## BaRhO6I in P312, neutral Rh interstitial, 27-atom cell, from the pure elements
PET-OMat-S (machine-learned potential) results
formation enthalpy: 2.59 eV

## Hf₄C₃O in Cmmm, neutral V(C) center (site 1 of 2), 32-site supercell, all Δμ = 0 relative to the elemental phases
PET-OMAD-S (machine-learned potential) results
formation enthalpy: 3.12 eV

## InAl3PAs3 in P3m1, neutral H interstitial, 48-atom cell, from the pure elements
HSE06 results
remark: doubtful: it includes the strain energy of another functional's geometry
formation enthalpy: 2.04 eV

## Ta3NbO10 in P1, neutral O vacancy (site 1 of 10), 28-atom cell, from the pure elements
r2SCAN results
formation enthalpy: 6.58 eV

## intermetallic Zr₃In in P6₃/mmc, neutral In(Zr) center (site 2 of 2), supercell size: 32 atoms, chemical potential limit: Zr-rich
r2SCAN+D3(BJ)-ATM results
formation enthalpy: 1.20 eV

## intermetallic Ti₂Ir₂In in P4/mbm, neutral V(Ir) center, 40-site supercell, all Δμ = 0 relative to the elemental phases
optB88-vdW results
remark: doubtful: it includes the strain energy of another functional's geometry
formation enthalpy: 2.22 eV

## Sr₅Cu₂O₈ (strontium copper oxide) in I4/mmm, neutral V(Sr) center (site 1 of 2), 45-site supercell, all Δμ = 0 relative to the elemental phases
r2SCAN+D4 results
formation enthalpy: 7.03 eV

## La6As2P3Se in P-1, neutral As-on-P antisite (site 2 of 2), 36-atom cell, from the pure elements
PBEsol results
formation enthalpy: 0.09 eV

## CaRu₂O₆ (calcium ruthenium oxide) in P3̄1m, neutral Ca(Ru) center, 27-site supercell, all Δμ = 0 relative to the elemental phases
MACE-MPA-0+D3(BJ) (machine-learned potential) results
formation enthalpy: -3.33 eV

## ordered In₀.₅Al₀.₅As₀.₅Sb₀.₅ in P4̄m2, neutral Sb(Al) center, 32-site supercell, all Δμ = 0 relative to the elemental phases
HSE06 results
remark: doubtful: it includes the strain energy of another functional's geometry
formation enthalpy: 2.19 eV

## Pb₃Hf₂SnO₉ (lead hafnium tin oxide) in P3m1, neutral V(Hf) center (site 1 of 2), 30-site supercell, all Δμ = 0 relative to the elemental phases
SCAN+rVV10 results
remark: doubtful: it includes the strain energy of another functional's geometry
formation enthalpy: 16.52 eV

## ordered Si₀.₅Sn₀.₅ in Fmmm, neutral Liᵢ center, supercell size: 48 atoms, chemical potential limit: Si-rich
PET-OMat-S (machine-learned potential) results
formation enthalpy: -0.32 eV